Simulation summary

Q: What does MS1 give for In4Se3S [R3m] (+2% biaxial strain in the (0001) plane, other dimensions held)?
A: The theoretical band gap is 0.60 eV.

Task: estimate the HSE06 hybrid DFT result for ZnLi$_{2}$Cl$_{2}$Br$_{2}$ [Cmmm, orthorhombic].
Answer: volume 21.2 Å³ per atom

Q: What does optPBE-vdW give for BaPdZnSi [R3m]?
A: The volume is 24.1 Å³ per atom.

Q: What does HLE17 give for Zn$_{2}$AlSbSO$_{5}$ [P1, triclinic] (remark: doubtful)?
A: The hole mass (harmonic mean over directions) is 1.213 m_e.

Q: What does r2SCAN meta-GGA give for Al$_{3}$GaN$_{3}$As [Pm, monoclinic]?
A: The mean distance from N to its 4 nearest neighbours is 1.974 Å.

Q: What does r2SCAN meta-GGA give for Zn$_{2}$HgS$_{2}$Te [P3m1, trigonal]?
A: The theoretical band gap is 0.26 eV.

Task: estimate the r2SCAN meta-GGA result for SnIrMnTi [F-43m, cubic].
Answer: volume 14.9 Å³ per atom

Task: estimate the HSE06 hybrid DFT result for InGa$_{3}$Ba [I4mm, tetragonal].
Answer: volume 24.7 Å³ per atom

Task: estimate the DFT (PBEsol) result for V5Al [Cmmm] (at 5 GPa).
Answer: lowest optical phonon at the zone centre (negative if imaginary) 150.4 cm⁻¹

Q: What does DFT (PBEsol) give for AlAgPd$_{2}$ [P4/mmm, tetragonal]?
A: The volume is 14.7 Å³ per atom.

Q: What does rVV10 give for SnSbTe$_{3}$ [P2$_{1}$/m, monoclinic] (in the unit cell of GeSbTe$_{3}$) (remark: doubtful)?
A: The density of states within about 0.2 eV of the Fermi level is 0.471 states/eV per atom.

Q: What does DFT-LDA give for MnS$_{2}$ [R-3m, rhombohedral]?
A: The density of states within about 0.2 eV of the Fermi level is 0.391 states/eV per atom, the mean Fermi velocity is 2.713 10⁵ m/s, the spin polarisation near the Fermi level is -18.56 % and the largest spin moment on one atom is 2.910 μB.
Measurements on MnS2 (pyrite, Pa-3) find an ordered moment of 5 μB (for Mn).

Q: What does r2SCAN+rVV10 give for Cu$_{2}$PdLa [R3m, rhombohedral]?
A: The formation energy is -0.36 eV per atom.

Task: estimate the AM05 result for Sc$_{4}$In$_{2}$YLaTe$_{4}$ [I4mm, tetragonal].
Answer: density of states within about 0.4 eV of the Fermi level 0.915 states/eV per atom

Task: estimate the DFT (PBEsol) result for Al$_{4}$Ru$_{3}$Fe [P4/mmm, tetragonal].
Answer: density of states within about 0.2 eV of the Fermi level 0.828 states/eV per atom, spin polarisation near the Fermi level -20.23 %, shear modulus (Hill average) 111.2 GPa, Young's modulus (Hill average) 281.7 GPa, elastic constant C11 303.7 GPa and elastic constant C12 132.6 GPa

Task: estimate the SCAN+rVV10 result for NbBS [R-3m, rhombohedral] (in the unit cell of NbBSe).
Answer: density of states within about 0.2 eV of the Fermi level 0.178 states/eV per atom

Task: estimate the PET-OMAD-S (machine-learned potential) result for PtNiSc$_{2}$Sb$_{2}$ [P-4m2, tetragonal].
Answer: bulk modulus 111 GPa

Task: estimate the r2SCAN+rVV10 result for Si$_{2}$S$_{3}$ [R-3m, rhombohedral] (in the unit cell of Ge$_{2}$S$_{3}$).
Answer: theoretical band gap 0.00 eV

Task: estimate the r2SCAN+D3(BJ) result for CaS$_{3}$ [P-42$_{1}$m, tetragonal].
Answer: hole mass (harmonic mean over directions) 1.323 m_e and highest zone-centre vibration of the computed cell 469.4 cm⁻¹

Task: estimate the SevenNet-l3i5+D3(BJ) (machine-learned potential) result for TlCs$_{4}$Cl$_{5}$ [I4, tetragonal].
Answer: volume 40.1 Å³ per atom

Task: estimate the HSE06 hybrid DFT result for BiGa$_{3}$Se$_{4}$Te$_{2}$ [Cm, monoclinic] (in the unit cell of BiSb$_{3}$Se$_{4}$Te$_{2}$).
Answer: theoretical smallest direct gap 0.646 eV

Q: What does DFT (PBEsol) give for CaHfCu2 [P4/mmm]?
A: The elastic Debye temperature is 270.6 K.

Task: estimate the EAM (force field) result for TiFe3CoAu [R3m].
Answer: volume 13.2 Å³ per atom

Q: What does DFT-LDA give for Zn$_{3}$Ni$_{2}$Y [P6/mmm, hexagonal]?
A: The formation energy is -0.43 eV per atom.